Computed values

formula; space group; system; functional; result
monoclinic hafnium dioxide; -; complex of a Sr dopant on a Hf site and an O monovacancy (SrHf–VO); r2SCAN; metastable (+1/0) donor level above the valence band -0.09 eV
θ-Al2O3; C2/m; F on O's site next to interstitial H; HSE06; "metastable (+2/+1) double donor level above the valence band 4.82 eV; metastable (+2/+1) double donor level below the conduction band 1.75 eV; metastable (+1/0) donor level above the valence band 2.45 eV; metastable (+1/0) donor level below the conduction band 4.12 eV; metastable (−1/−2) double acceptor level above the valence band 6.12 eV; metastable (−1/−2) double acceptor level below the conduction band 0.45 eV"